First-principles data

Within r²SCAN+rVV10, hexagonal Hf(0001) grown on cubic SrTiO3(100) is found to have a d_min (film–substrate) of 2.14 Å and an interface dipole of 0.652 eV.
Within r²SCAN+rVV10, a bilayer with PtSSe on top of MoxW1−xTe2 (x = 0.5) is found to have a binding energy per unit area of 15.8 meV/Å², an interlayer distance of 3.68 Å and an interface dipole of 0.0612 eV.
Within HSE06 + SOC, the In0.3125Ga0.6875As0.75Sb0.25/GaAs1−xSbx (x = 0.3125) heterojunction, strained to InP (001) is found to have a conduction band offset ΔEc (positive if lower in In0.3125Ga0.6875As0.75Sb0.25) of 0.189 eV, a valence band offset ΔEv (positive if lower in GaAs0.6875Sb0.3125) of -0.0563 eV, a calculated energy gap of In0.3125Ga0.6875As0.75Sb0.25 of 0.495 eV and a calculated energy gap of GaAs0.6875Sb0.3125 of 0.628 eV.
cubic Rb2O(111) grown on trigonal SiO2(10-10) was studied in r²SCAN+rVV10, where its d_min (film–substrate) equals 2.79 Å.
Ta4Ni2O (Fd-3m) was studied in r2SCAN (remark: the crystal is unstable), where its −ΔE for reaction with Mg(s) equals 3.30 eV per Mg atom.
Within r²SCAN+rVV10, fcc Au(110) grown on tetragonal PbTiO3(100) is found to have a d_min (film–substrate) of 2.32 Å and an interface dipole of 1.53 eV.
Within r2SCAN, Hf9HgSn2 (P42/mmc) is found to have a theoretical density of 13.23 g cm⁻³, an energy above the lowest-energy combination of other phases of 40 meV atom⁻¹, a cohesive energy of the solid of 5.55 eV/atom and an electronic density of states at the Fermi level N(EF) of 0.82 per eV per atom.
Within HSE06 + SOC, the In0.5625Al0.1875Ga0.25As/In0.25Ga0.75As0.25Sb0.75 heterojunction, strained to InP (001) is found to have a conduction band offset ΔEc (positive if lower in In0.5625Al0.1875Ga0.25As) of 0.340 eV, a valence band offset ΔEv (positive if lower in In0.25Ga0.75As0.25Sb0.75) of -0.818 eV, a calculated energy gap of In0.5625Al0.1875Ga0.25As of 0.882 eV and a calculated energy gap of In0.25Ga0.75As0.25Sb0.75 of 0.403 eV.
Within r²SCAN+rVV10 with HSE06 band edges, cubic GaP(111)A with a hexagonal BN(0001) overlayer, lattice match 3 is found to have a valence band offset ΔEv (positive if lower in GaP) of -2.42 eV and a conduction band offset ΔEc (positive if lower in GaP) of 0.881 eV.
Within r²SCAN with hybrid band edges, amorphous Y0.6Si0.4O1.7 in contact with GaN (remark: a learned potential made the glass) is found to have a valence-edge offset (barrier for holes) of 1.34 eV.
cobalt monoboride (I41/amd) was studied in r2SCAN (remark: the magnetic order is undecided), where its site magnetic moment (max.) equals 0.34 μ_B, its magnetization equals 0.23 T, its unsigned degree of spin polarisation at EF equals 26 % and its magnetic energy difference ΔE = E_other − EFM (lowest-energy other order) equals 1.8 meV per magnetic atom.
Within HSE06 + SOC, the InxGa1−xAs (x = 0.875)/Al0.5Ga0.5As0.5625Sb0.4375 heterojunction, strained to In0.375Al0.625As (001) is found to have a conduction band offset ΔEc (positive if lower in In0.875Ga0.125As) of 1.09 eV, a valence band offset ΔEv (positive if lower in Al0.5Ga0.5As0.5625Sb0.4375) of -0.0428 eV, a calculated energy gap of In0.875Ga0.125As of 0.376 eV and a calculated energy gap of Al0.5Ga0.5As0.5625Sb0.4375 of 1.42 eV.
tetragonal WSi2(101) grown on orthorhombic Zn2SnO4(100) [spinel (110)] was studied in r²SCAN+rVV10, where its d_min (film–substrate) equals 1.63 Å and its interface dipole equals -1.16 eV.
cubic VN(100) grown on tetragonal BaNb7O9(001) was studied in r²SCAN+rVV10, where its work of separation equals 2.26 J/m^2, its d_min (film–substrate) equals 2.16 Å and its work function of VN minus that of BaNb7O9 equals 0.676 eV.
Within r²SCAN+rVV10, V2W2Re (I4/mmm) (partner: MgO(001)) is found to have a W_adh with MgO(001) (DFT, r²SCAN+rVV10) of 2.59 J/m^2.
SrCuAlSi2S7 (P31) was studied in r2SCAN, where its net spin moment equals 0.0 μB/atom.